Formula & Symmetry & Method & Result \\
\hline
trigonal Ga2Pt2PdY & P-3m1 & r2SCAN meta-GGA & computed energy gap including spin-orbit interaction 0.00 eV \\
orthorhombic PtIrLa & Imma & r2SCAN meta-GGA & 5d-projected electron count per La site in the occupied bands 2.2; occupied La 5d band centre relative to E_F -3.26 eV; 4f-projected electron count per La site in the occupied bands 0.3; occupied La 4f band centre relative to E_F -2.31 eV; 5d-projected electron count per Ir site in the occupied bands 8.0; occupied Ir 5d band centre relative to E_F -2.68 eV \\